With DFT-r2SCAN, we obtain for wurtzite-structure GaN containing 4.17 at.% magnesium and 4.17 at.% hafnium relative to total cations (zero stress, one Ga44Mg2Hf2N48 special quasirandom structure (SQS), single-domain) (remark: the same calculation in r2SCAN+rVV10 missed its lab check) a 33 component of the piezoelectric strain tensor d of 3.3 pm/V, a 31 component of the piezoelectric strain tensor d of -1.6 pm/V, a 15 component of the piezoelectric strain tensor d of -3.0 pm/V and a substrate-clamped piezoelectric response d33,f along c of 2.41 pm/V.
With DFT-HSE06, we obtain for polar orthorhombic (Pca21) HfO2 with Zr on 50% of the cation sites, with the dopants filling adjacent cation planes in turn, normal to the polar phase's b axis (stress-free, Hf16Zr16O64 cell, single domain, axis 1 the long one and 3 along the polarization as counted from fluorite) (remark: not checked against measurements) a 33 component of the piezoelectric strain tensor d of -1.7 pm/V, a 31 component of the piezoelectric strain tensor d of -4.0 pm/V, a 32 component of the piezoelectric strain tensor d of -1.9 pm/V, a 15 component of the piezoelectric strain tensor d of -3.5 pm/V, a 24 component of the piezoelectric strain tensor d of 6.2 pm/V and a substrate-clamped piezoelectric response d33,f along c of -3.32 pm/V.